Computed values

According to RPBE, Zr2Si (I4/mcm) (remark: not checked against measurements) has a Sharvin conductance per unit area through the (001) plane of 0.551 ×10¹⁵ S/m², a Sharvin conductance per unit area through the (100) plane of 0.309 ×10¹⁵ S/m², a Sharvin conductance per unit area through the (110) plane of 0.302 ×10¹⁵ S/m², a Sharvin conductance per unit area through the (101) plane of 0.484 ×10¹⁵ S/m², a Sharvin conductance per unit area through the (111) plane of 0.444 ×10¹⁵ S/m² and a ballistic conductance per area, mean over all planes of 0.408 ×10¹⁵ S/m². At the LAK level, Zr5SiSb3 (P63/mcm) (r2SCAN structure) shows a Sharvin conductance per unit area through the (0001) plane of 0.332 ×10¹⁵ S/m², a Sharvin conductance per unit area through the (10-10) plane of 0.235 ×10¹⁵ S/m², a Sharvin conductance per unit area through the (11-20) plane of 0.235 ×10¹⁵ S/m² and a Sharvin conductance per unit area through the (10-11) plane of 0.295 ×10¹⁵ S/m². According to r2SCAN+SOC, costibite cobalt antimony sulfide (r2SCAN-relaxed structure, a < b < c) (remark: its Fermi surface is small, so slight doping could change this greatly; it has a gap, or nearly one, in some functional, so may be no metal) has a Sharvin conductance per unit area through the (001) plane of 0.0133 ×10¹⁵ S/m², a Sharvin conductance per unit area through the (100) plane of 0.0161 ×10¹⁵ S/m², a Sharvin conductance per unit area through the (010) plane of 0.0118 ×10¹⁵ S/m², a Sharvin conductance per unit area through the (110) plane of 0.0151 ×10¹⁵ S/m², a Sharvin conductance per unit area through the (101) plane of 0.0155 ×10¹⁵ S/m² and a Sharvin conductance per unit area through the (011) plane of 0.0127 ×10¹⁵ S/m². At the r²SCAN level, Pd3In (Pm-3m) (remark: not checked against measurements) shows a Sharvin conductance per unit area through the (001) plane of 0.740 ×10¹⁵ S/m², a Sharvin conductance per unit area through the (110) plane of 0.763 ×10¹⁵ S/m², a Sharvin conductance per unit area through the (111) plane of 0.763 ×10¹⁵ S/m² and a ballistic conductance per area, mean over all planes of 0.754 ×10¹⁵ S/m².